Simulation summary

Within r²SCAN+rVV10, the reaction Si-CH3 + CH3OH → Si-OCH3 + CH4 of one molecule with one Si-CH3 bond in OSG network (SiCOH) of composition Si27C18O45H54 with 1.5 silicon atoms per CH3 group (attack at the Si of one SiO3C1 unit, 1.85 Å bond taken as typical, leaving C attached to 3 H and 1 Si at 111°, 111° and 111° to this bond) (remark: the glass is a bond-switching model) is found to have a zero-point correction to the energy of the molecule beside the bond before it reacts (relative to the free gas and the empty glass) of 0.08 eV, a zero-point correction to the transition-state energy (relative to the free gas and the empty glass) of -0.06 eV and a zero-point correction to the reaction energy (from the free gas and the empty glass, with the by-product removed to the gas) of -0.02 eV.

The reaction Si-CH3 + HF → Si-F + CH4 of one molecule with one Si-CH3 bond in hydrogenated amorphous silicon carbonitride (SiCN:H) with 39% H (modelled as Si36N22C28H54) (at one 1.87 Å bond picked as typical, with the attacked Si bonded to 2 N and 2 C, and the leaving C to 3 H and 1 Si at angles of 107°, 111° and 115° to the bond) was studied in r²SCAN+rVV10 (remark: the glass is a bond-switching model), where its zero-point correction to the energy of the molecule beside the bond before it reacts (relative to the free gas and the empty glass) equals 0.07 eV, its zero-point correction to the transition-state energy (relative to the free gas and the empty glass) equals -0.04 eV and its zero-point correction to the reaction energy (from the free gas and the empty glass, with the by-product removed to the gas) equals 0.03 eV.